Calculated properties

binary-encounter-Bethe (BEB) theory on Hartree-Fock orbitals with an ωB97M-V threshold gives gaseous MgH2 (name: magnesium dihydride) (remark: this method missed its lab check) a peak electron-impact TICS of 4.40 Å². CCSD(T) with a fixed core hole on r²SCAN+rVV10 geometries gives an O atom (bonded to H and C) of gaseous acetic acid (AcOH) (gas phase, single molecule) a shift in O 1s core ionisation energy relative to oxygen attached to 2 H in H2O gas of 0.32 eV. transition-state theory on r²SCAN+rVV10 gives one Ar atom in amorphous-phase MgSiO3 (at one cell's bottleneck, in a ring of 2 Mg, 4 Si and 6 O atoms, centred 1.75 Å from the nearest atom of the undisturbed glass, closest contact Ar to O 2.41 Å) (remark: not checked against measurements; a learned potential made the glass; uncertain by an order of magnitude or more; a real film may be far more permeable) a cell-specific log10 permeability (mol/(m s Pa), dilute gas, T = 25 °C) of -72.2, a cell-specific log10 permeability (mol/(m s Pa), dilute gas, T = 200 °C) of -50.8, a cell-specific log10 permeability (mol/(m s Pa), dilute gas, T = 400 °C) of -39.9 and a cell-specific log10 permeability (mol/(m s Pa), dilute gas, T = 900 °C) of -29.0. r2SCAN gives In_i in amorphous NbN (largest-void insertion with ionic relaxation, mean of the per-site values) (remark: a learned potential made the glass) a QB(In) at the TS of the lowest-Ea hop of 0.22 e, a Bader volume of In at the transition state of the easiest hop of 19.2 Å^3, a magnetic moment of In at the easiest hop's saddle of 0 Bohr magnetons and a distance from In to its nearest atom at the easiest hop's saddle of 2.25 Å. ωB97M(2) with measured sublimation enthalpies predicts that the reaction Rh(acac)3(g) + 69/2 O3(g) → Rh(s) + 15 CO2(g) + 69/2 O2(g) + 21/2 H2O(g) (acac: acetylacetonate) (remark: the same calculation in ωB97M-V missed its lab check) has a heat of reaction at 298 K (ΔH) of -138.63 eV. RPBE//rev-vdW-DF2 gives Si3H8 on the Co/Si-terminated (100) facet of CoSi after preadsorption of 1.9 Cp rings per nm² (in-plane cell area 1.56 nm²) (remark: the same calculation in rev-vdW-DF2 missed its lab check on clean surfaces; an adsorbate has partly split; an adsorbed state may be short-lived; it may split as it lands; the clean surface's cell may differ in width) a coverage-induced change in adsorption energy from the clean surface (positive if weaker) of 0.76 eV. harmonic transition-state theory on optB88-vdW//rev-vdW-DF2 predicts that the reaction NH3* → NH2* + H* on Ru/Si-terminated CsCl-type RuSi(110) precovered with 6.2 N per nm² (0.97 nm² cell) (remark: the same calculation in rev-vdW-DF2 missed its lab check on clean surfaces' barriers; the surface itself rearranges; an adsorbed state may be short-lived) has a log10 of the reverse rate constant in s⁻¹ at 300 °C, per site at unit coverages of 6.8. optB86b-vdW gives a bilayer of GaSe-type Ga2SSe (S-Ga-Ga-Se from the bottom) on PtSe2 in AbC AbbA stacking (stacking order: bottom → top, anions: uppercase, in-plane lattices: strained to match) (remark: not checked against measurements; sensitive to the choice of valence shells) an interlayer spacing d (between the facing atomic planes) of 2.963 Å. LAK ΔSCF on r²SCAN geometries predicts that an In atom (neighbours O at 2.11, 2.11, 2.14, 2.15 and 2.28 Å; nearest metal Zn at 3.05 Å; 2.43 Å from the defect) at an O vacancy (charge +2; the missing O was bonded to 2 In and 2 Zn; nearest metals In at 2.4 Å, In at 2.4 Å, Zn at 2.5 Å, Zn at 2.5 Å and Zn at 2.8 Å) in amorphous In-Zn oxide (In:Zn = 1:2) (remark: not checked against measurements; a learned potential made the glass; includes a lasting rearrangement of the glass; without the cell's charged background, about 0.2 eV higher per unit of positive charge) has an In 3d XPS binding energy shift vs. the mean over In atoms in the defect-free film of 0.37 eV. r²SCAN+rVV10 predicts that the band of the torsion of CH3 bonded to N (one mode per cell) at the reacting site after the step Hf(NMe2)4 → Hf(NMe2)3* + NMe2* on clean GaN(10-10) (in-plane cell area of 1.0 nm²) (remark: not checked against measurements; the product may have lower forms) has an out-of-plane IR intensity per cell of 0.0 km/mol. RPBE//rev-vdW-DF2 predicts that Ni(PF3)4(ads) on (Ni,Si)-terminated NiSi(111) with preadsorbed Ni (7.8 nm⁻²) (in-plane cell area 1.54 nm²) (remark: the same calculation in rev-vdW-DF2 missed its lab check on clean surfaces; an adsorbed state may be short-lived) has an adsorption energy (negative values indicate binding) of 0.87 eV. r²SCAN+rVV10 on r²SCAN geometries predicts that Mg_i in amorphous Y2O3 (q = 0, average of the lowest-energy sites of the cells) (remark: not checked against measurements; a learned potential made the glass; charge or spin leaves the guest in some cells) has an incorporation energy with respect to bulk Mg of 0.20 eV and an incorporation energy relative to an isolated Mg atom of -1.62 eV. RPBE//rev-vdW-DF2 predicts that the reaction SiH3Cl* → SiH3* + Cl* on Si-terminated CoSi2(111) precovered with 1.3 iPr-amd per nm² (1.49 nm² cell, iPr-amd: N,N'-diisopropylacetamidinate) (remark: not checked against measurements) has a ΔrE for separately adsorbed species of -0.45 eV. transition-state theory on r²SCAN+rVV10 with RPBE's prefactor predicts that a single adatom of Ir at a step of type A (square microfacet) on Ni(111) (remark: this method missed its lab check on barriers; the prefactor is assumed, and may be tenfold off; only a scale, as the barrier is under 3 kT) has a Γex per path for step descent at 25 °C of 1.3e+12 s⁻¹, a Γex per path for step descent at 100 °C of 1.4e+12 s⁻¹, a Γex per path for step descent at 250 °C of 1.5e+12 s⁻¹ and a Γex per path for step descent at 400 °C of 1.6e+12 s⁻¹. r²SCAN molecular dynamics gives the recoil ejection of F from the surface of initially bare Ge(100), with buckled dimers (p(2×2)), then modified (added HF: 0.8 per nm²) (kick along the outward normal to the F atom, which has 1 F-Ge bond to the surface and is outermost, 1.28 nm² cell at 0 K) (remark: not checked against measurements) an estimated outward translational energy of the desorbed F atom after a recoil of 5.239 eV of 0.13 eV and an estimated outward translational energy of the desorbed F atom after a recoil of 7.122 eV of 2.12 eV. r²SCAN on HSE06 geometries gives Na incorporated on the Zn sublattice complexed with Cu incorporated on the Zn sublattice in ZnO (charge -1, spin 1/2, about Cs symmetry, nucleus: Cu with 4 O at 1.86 to 2.00 Å, part of the defect and with the most spin) (remark: transition-metal guests' couplings missed their lab check; much of the isotropic part may be the PAW potential's error; the orbital term is left out, and may be large) a ⁶³Cu isotropic hyperfine constant of -165 MHz. PW6B95-D3(BJ)//ωB97X-D3(BJ) gives the product complex of the vapor-phase ligand redistribution TaCl5 + In(CH3)3 → Ta(CH3)Cl4 + In(CH3)2Cl (spin singlet) (remark: not checked against measurements) a ΔH(298 K) relative to separated reactants of -113.7 kJ/mol. r²SCAN+rVV10//rev-vdW-DF2 predicts that the reaction Cu(P(CH3)3)(Cp)* → Cu(Cp)* + P(CH3)3* on Al-terminated θ-CuAl2(001) precovered with 6.0 C2H5 per nm² (in-plane cell area 1.83 nm²) (remark: the same calculation in rev-vdW-DF2 missed its lab check on clean surfaces' barriers; the surface itself rearranges; the layer rearranges into a higher form than its reference, and a lower one may exist; the search may have missed a lower arrangement of the layer; getting through the layer probably has a higher barrier) has an ETS relative to the gas-phase reactant of 1.06 eV. r²SCAN with semicore states gives an O atom (bonded to 1 In and 2 Ga at 1.88 to 2.08 Å) in amorphous oxide with a metal composition of In:Ga:Zn = 2:3:1 (quenched structure 4, no defects) (remark: such values missed their lab check; a learned potential made the glass) a nuclear quadrupole coupling constant C_Q of ¹⁷O of 5.10 MHz. r²SCAN+rVV10 predicts that the ligand transfer F* + SiBr4 → Br* + SiFBr3, which hands Br to a top Zr atom (originally bonded to 6 F) on β-ZrF4(100) (1.54 nm² cell) (remark: this method missed its lab check on barriers) has an activation barrier relative to the adsorbed state of 0.77 eV, an energy of the transition state relative to the isolated reactants of 0.20 eV, a reverse activation barrier relative to the adsorbed products of 0.92 eV and an overall activation barrier including product desorption (maximum energy increase from any state to a subsequent one) of 0.77 eV. r²SCAN+rVV10 with HSE06 band edges predicts that Ga incorporated on the Ge sublattice in Ge4SeS3 in P-1, No. 2 (ordered-alloy cell, site 2i, S coordination number 3, mean interatomic distance to these S atoms 2.44 Å) (remark: such peaks were too low in GaN; this method missed its lab check on levels) has a PL peak position for radiative electron capture by the 0 charge state of 0.78 eV. r2SCAN gives an O atom (of a hydroxyl; neighbours In at 2.23 Å (which has 5 O), In at 2.31 Å (5 O), In at 2.38 Å (5 O); H at 0.980 Å; 0.98 Å from the defect) at interstitial H (charge +1; as a hydroxyl; nearest metals In at 2.6 Å, In at 2.7 Å, In at 2.8 Å, In at 2.9 Å and In at 2.9 Å) in In2O3 with an amorphous structure (remark: such values missed their lab check; a learned potential made the glass) a nuclear quadrupole coupling constant C_Q of ¹⁷O of -5.79 MHz and a quadrupolar asymmetry parameter ηQ of 0.53. HSE06 on r²SCAN+rVV10 geometries gives the RP-type layered perovskite Ba4Ti3O10 (biaxially strained (001) film (-2%), Fmm2 phase) (remark: not checked against measurements) a theoretical energy band gap of 3.33 eV. HSE06 ΔSCF on r²SCAN+rVV10 geometries gives a surface Ge atom (bonded to 2 Si and Ge, and to Ru of the adsorbate; 0.7 Å below the adsorbate-free surface's top heavy atom) beside intact adsorbed Ru(EtCp)2 on clean Si0.5Ge0.5(100)-p(2×2) with buckled dimers (surface coverage 0.82 nm⁻²) (remark: its lab check passed, but had no case like this; one random arrangement of the alloy; partly dissociated, with a bond stretched by over 18%; a 3p hole stands in for the 3d one) a Ge 3d5/2 binding energy (referenced to the vacuum level of the adsorbate-free surface, calibrated to one measured line) of 33.93 eV and a Ge 3d5/2 chemical shift referenced to the substrate's own Ge 3d5/2 line of -0.01 eV. r2SCAN gives Be incorporated on the W sublattice in WC in P-6m2, No. 187 a Bader charge on Be of 1.63 e, a magnetic moment on the Be atom of 0 Bohr magnetons, a V_rel of -2.0 Å^3, a shortest beryllium-carbon distance of 2.02 Å and a shortest beryllium-tungsten distance of 2.50 Å. LAK on r²SCAN+rVV10 geometries gives γ-InSe (R3m) doped with Br on 3.12% of the Se sites (5.3×10²⁰ cm⁻³) (bulk layered crystal, ordered array of neutral dopants, site bonded to 3 In in the upper half of its layer (along z), undoped r2SCAN+rVV10 lattice, site symmetry 3m, no SOC) (remark: the same calculation in HSE06 missed its lab check; another form is close in energy, and other methods may prefer it) an electron optical mass parallel to c for the rigid-band host at equal carrier concentration of 0.324 mₑ and an optical effective mass for E ⊥ c (pure host, rigid bands, equal electron count) of 0.370 mₑ. HSE06 ΔSCF on r²SCAN geometries gives Si incorporated on the Zr sublattice complexed with Ga incorporated on the Zr sublattice in monoclinic ZrO2 in P2_1/c, No. 14 (charge -1, atom: Si with 4 O at 1.65 to 1.68 Å, part of the defect) (remark: such values missed their lab check; the frozen core may make Si's shifts 10 to 20% too large) a Si 2p core-level binding energy shift relative to substitutional Si on the Zr site in charge state 0 of -0.61 eV. optB88-vdW//rev-vdW-DF2 gives the dissociation of adsorbed TiCl3 into adsorbed TiCl2 and Cl on the Si/Ti-terminated Ti5Si3(0001) surface (remark: the same calculation in rev-vdW-DF2 missed its lab check; the program warned about an electronic state) a forward activation barrier from the adsorbed reactant of 0.37 eV. ωB97X-D3(BJ) predicts that the transition state of the gas-phase silylation Ti(N(CH3)2)2Cl2 + Si2H6 → Ti(N(CH3)2)(SiH3)Cl2 + SiH3N(CH3)2 (along the singlet reaction coordinate) has an interatomic distance R(Ti-N) of the cleaving bond of 2.11 Å, a Ti–N Mayer BO (bond being broken) of 0.49, a length of the breaking Si–Si bond of 2.46 Å, a Si-Si Mayer bond order (breaking bond) of 0.66, a Ti-Si distance (forming bond) of 2.85 Å and a Mayer bond order of the incipient Ti···Si bond of 0.41. ωB97X-D3(BJ) predicts that the reactant complex of the gas-phase abstraction Sc(acac)3 + OH → Sc(CH3C(O)CHC(CH2)O)(acac)2 + H2O (doublet; acac: acetylacetonate) has a length of the C–H bond that is cleaved in the reaction of 1.10 Å, a Mayer bond order (MBO) of the C–H bond cleaved during the reaction of 0.94, an O–H distance (bond formed in the reaction) of 2.82 Å and a bond order (Mayer) of the O–H bond formed on going from reactants to products of 0.00. optB88-vdW on rev-vdW-DF2 geometries gives an ordered monolayer of the carboxylic acid C5H10O2 (R-COOH → RCOO* + ½ H2, R = butyl) on clean Nb(110) (4.34 molecules/nm², 1 per cell) (remark: not checked against measurements; a carboxylate has bent over, and binds through its carbon too) a monolayer formation energy per molecule from the uncoated substrate and the vapor (negative values favorable) of -3.57 eV. LAK ΔSCF on r²SCAN geometries gives an O atom (neighbours Ga at 1.83 Å (which has 4 O), Ga at 1.87 Å (4 O), Ga at 2.18 Å (6 O); 2.01 Å from the defect) at an O vacancy (charge +2; the missing O was bonded to 2 Ga and 1 Zn; nearest metals Zn at 1.6 Å, Ga at 2.2 Å, Ga at 2.6 Å, Zn at 3.2 Å and Ga at 3.3 Å) in amorphous oxide of Ga and Zn in the atomic ratio 1:1 (remark: not checked against measurements; a learned potential made the glass; includes a lasting rearrangement of the glass; without the cell's charged background, about 0.2 eV higher per unit of positive charge) an O 1s XPS binding energy shift vs. the mean over O atoms in the defect-free film of 0.41 eV.